DFT results

## reaction Cu(dmap)* + H* → Cu* + Hdmap* on Al/Cu-terminated η2-CuAl(001) (axes b < c < a), Hdmap: 1-dimethylamino-2-propanol, dmap: 1-dimethylamino-2-propoxide
rev-vdW-DF2 results
remark: the saddle is only one stage's, and another may be higher; DFT didn't follow the whole path
length of the breaking Cu-N bond in the transition state: 2.48 angstrom
dTS(O-H), forming bond: 0.99 angstrom
transition-state imaginary-mode wavenumber with immobile slab atoms, sign dropped: 10 cm-1
net QTAIM charge on the adsorbate in the transition state: -0.54 e
change in forward activation energy on including zero-point energy: 0.08 eV